a-In-Zn-O (cation ratio In:Zn = 1:1), O atom (bonded to 2 In and 2 Zn; 2.81 Å from the defect) at an O vacancy (charge 0; the missing O was bonded to 1 In and 3 Zn; nearest metals In at 1.7 Å, Zn at 1.7 Å, Zn at 1.7 Å, Zn at 2.6 Å and Zn at 3.3 Å); HSE06 on r²SCAN geometries (remark: such values missed their lab check; a learned potential made the glass); ¹⁷O quadrupole coupling constant (C_Q): 4.27 MHz
bare Co(0001), surface Co atom (bonded to 9 Co, and to C and O of the adsorbate; 0.1 Å above the adsorbate-free surface's top heavy atom) beside intact adsorbed MeCHO, coverage 1.19 per nm²; r²SCAN+rVV10; length of the shortest cobalt–cobalt bond: 2.42 Å; longest Co–Co bond length: 2.56 Å; surface–adsorbate Co–C bond length: 1.99 Å; surface–adsorbate Co–O bond length: 2.06 Å
adsorbate-free W(110), one impact of a neutral 25 eV Ar atom, normal incidence, aimed 0.1 Å from the topmost W atom, impact parameters 0.10 Å to top-layer W and 1.48 Å to W lying 2.1 Å below the top, slab temperature 0 K, depth measured from the topmost host atom (negative above it); r²SCAN molecular dynamics (remark: one trajectory, not a mean); ΔE_pot(t = 1.2 fs): -0.03 eV; ΔE_pot(t = 7.1 fs): -0.03 eV; ΔE_pot(t = 13 fs): 0.09 eV; ΔE_pot(t = 19 fs): 0.95 eV; ΔE_pot(t = 25.3 fs): 10.66 eV; ΔE_pot(t = 29.6 fs): 21.42 eV
solid Rh(C16H27)(C2H4)2 (C16H27 has SMILES Cc1c(C(C)C)c(C(C)C)[c-](C)c1C(C)C), crystalline molecular solid, P21/c symmetry, primitive-cell Z = 4; PBE0-D4//rev-vdW-DF2 (remark: the same calculation in rev-vdW-DF2 missed its lab check on differences between like compounds); static sublimation energy without vibrational contributions: 95.9 kJ/mol; ΔH_sub(298 K) estimated as ΔE_static − 2RT: 91.0 kJ/mol; D4 London dispersion contribution to the sublimation energy (no vibrations): 115.7 kJ/mol
amorphous 2:3:1 indium-gallium-zinc oxide, In atom (bonded to 6 O at 2.04 to 2.33 Å), quenched structure 1, no defects; LAK on r²SCAN geometries (remark: such values missed their lab check, which had only other elements; a learned potential made the glass; the sign means little, as η is near 1); ¹¹⁵In quadrupolar coupling constant C_Q: -162 MHz
gas-phase dissociation GaMe2(NH2) → GaMe(NH2) + CH3; ωB97M-V//ωB97X-D3(BJ) (remark: not checked against measurements); BDE(0 K): 3.29 eV
ZrNi2Al5 (I4/mmm), r2SCAN structure; LAK + Boltzmann transport with a constant mean free path (remark: the same calculation in r2SCAN missed its lab check; so anisotropic that a polycrystal's value can lie far from the mean); low-field Hall coefficient R_0 for H ∥ a at T = 295 K: 2.84 ×10⁻¹⁰ m³/C; initial slope dρ_H/dB of the ordinary Hall resistivity at 295 K for B ∥ c (negative if electron-like): 1.08 ×10⁻¹⁰ m³/C; ordinary Hall coefficient R_0 in the weak-field limit at 295 K, averaged over directions (negative for electron-like carriers): 2.25 ×10⁻¹⁰ m³/C
perovskite SrTiO₃ with 3 Sr replaced by Ba in a supercell of 4 formula units, lowest arrangement found, (110) film at 0% biaxial strain, space group Pm, pseudocubic axes a ≤ b, single domain at 0 K and fixed strain; PBEsol (remark: the same calculation in r2SCAN+rVV10 missed its lab check; for one orientation of the dopants; the cell is polar, so this may be a frozen ferroelectric's response; omits the quantum motion that keeps real SrTiO3 non-polar); static relative permittivity ε_r (lowest principal value): 44.2; middle eigenvalue of ε_static: 89.8; largest principal component of the total (electronic + ionic) static dielectric tensor: 91.8
magnesium oxide MgO, Ce atom occupying a Mg lattice site; DD-RSH-CAM (remark: less sure for a partly filled d or f shell; the host's gap may be too wide; not checked against measurements); ε(2+/+) − E_v: 4.35 eV; E_c − ε(2+/+): 4.18 eV; ε(+/0) − E_v: 8.13 eV; E_c − ε(+/0): 0.40 eV
aqueous [Pb(C3H2O4)(H2O)3], seesaw, singlet, ligand bound by 1 carboxyl O; ligand, in any protonation state: malonate; ωB97M-V/SMD//B3LYP-D4 with 12 explicit outer waters; Σq_IAO(outer H2O): -0.07 e
the gas-phase reaction TaEt5 + NH3 → TaEt4(NH2) + C2H6; transition-state theory on PBE0-D3(BJ) (remark: not checked against measurements; the barrier from the reactants' complex may be much higher); log10 of the pseudo-first-order rate constant in s⁻¹ at 100 Pa of co-reactant and 200 °C: -1.3; log10 of the pseudo-first-order rate constant in s⁻¹ at 100 Pa of co-reactant and 300 °C: -0.7; log10 of the pseudo-first-order rate constant in s⁻¹ at 100 Pa of co-reactant and 400 °C: -0.2
otherwise H-terminated 4H-SiC(0001) with bilayer steps, reaction BH2* → BH* + H* (decomposition of an adsorbed fragment; the group's H moves to a surface C atom that is two bonds from its site) at two neighbouring atoms of a step's edge (C-BH2 and bare C), periodic surface cell, 2.62 nm²; RPBE//r²SCAN+rVV10 (remark: r2SCAN+rVV10 missed its lab check on barriers); activation energy: 0.75 eV